First-principles data

aminated m-HfO2(001) with 3.8 bridging NH2/nm² and 3.8 bridging OH/nm², reaction HfCl4 → HfCl3* + Cl*, surface cell area 1.06 nm² | rev-vdW-DF2//r²SCAN+rVV10 (remark: not checked against measurements; the slab has a lower form) | reaction energy (from the separated reactants to the adsorbed products) -1.34 eV